Calculated properties

Q: What does hybrid DFT (HSE06) give for La4CuTi2O11 (Amm2)?
A: The maximum local moment m<sub>max</sub> is 0.65 μ_B, the J<sub>s</sub> is 0.00 T and the FM stabilisation energy against the most favourable competing order is -194 meV per magnetic atom.